tetragonal Ti2CuPd5 (I4/mmm) by EAM (force field) => lowest zone-center optical phonon frequency (negative if imaginary) 54.48 cm⁻¹
FeSi-type ruthenium monosilicide (P213), under uniaxial strain of -1% in the [110] direction by SOGGA11 => lowest zone-center optical phonon frequency (negative if imaginary) 164.9 cm⁻¹
monoclinic MgPb2SnS4 (P2/m), under uniaxial strain of +2.4% in the [100] direction by PET-OMat-S (machine-learned potential) => lowest zone-center optical phonon frequency (negative if imaginary) 12.61 cm⁻¹
SrCaY2Au4Zn4 (C2/m), -2.4% biaxial strain in the (001) plane by r²SCAN => lowest zone-center optical phonon frequency (negative if imaginary) 46.80 cm⁻¹
cubic SrGaH5 (F-43m), lattice parameters set to BaGaH5 values by HSE (remark: doubtful: two programs disagree under PBEsol) => lowest zone-center optical phonon frequency (negative if imaginary) -50.86 cm⁻¹
monoclinic TaWSe3S (Pm) by r2SCAN+D3(BJ) => lowest zone-center optical phonon frequency (negative if imaginary) 57.71 cm⁻¹
cubic TiTaMnNi (F-43m), under biaxial strain of +0.5% in the (001) plane by PET-MAD-S 1.6 (machine-learned potential) => lowest zone-center optical phonon frequency (negative if imaginary) 95.75 cm⁻¹
orthorhombic Y2Co2Ga (Immm) by GGA-PBEsol => lowest zone-center optical phonon frequency (negative if imaginary) 127.1 cm⁻¹
Na4Li2PSb (Amm2) by r²SCAN => lowest zone-center optical phonon frequency (negative if imaginary) 74.14 cm⁻¹
tetragonal Ti6Si2C (P4/mmm) by GGA-PBEsol => lowest zone-center optical phonon frequency (negative if imaginary) 147.2 cm⁻¹
trigonal Al3PAsSb (P3m1) by r²SCAN => lowest zone-center optical phonon frequency (negative if imaginary) 59.03 cm⁻¹, average κL at 300 K 37.63 W m-1 K-1, lattice thermal conductivity perpendicular to the c axis at 300 K 43.26 W m-1 K-1, lattice thermal conductivity in the c direction at 300 K 26.39 W m-1 K-1, average lattice thermal conductivity of the isotopically pure crystal at 300 K 38.32 W m-1 K-1
InAl2GaBAs5 (Cm), +2% biaxial strain in the (001) plane by GGA-PBEsol => lowest zone-center optical phonon frequency (negative if imaginary) 52.05 cm⁻¹
tetragonal FePtSi2 (P4/mmm) by MACE-MPA-0 (machine-learned potential) => lowest zone-center optical phonon frequency (negative if imaginary) -121.2 cm⁻¹
orthorhombic NbCoMo4 (Cmmm), lattice parameters set to NbWMo4 values by r²SCAN => lowest zone-center optical phonon frequency (negative if imaginary) 128.1 cm⁻¹
hexagonal LaZnSi (P-6m2), under biaxial strain of +3% in the (0001) plane by GGA-PBEsol => lowest zone-center optical phonon frequency (negative if imaginary) 107.9 cm⁻¹
tetragonal magnesium boronitride (P4/mmm), (001)-plane biaxial strain: +3%, cell clamped out of plane by vdW-DF-cx => lowest zone-center optical phonon frequency (negative if imaginary) 146.5 cm⁻¹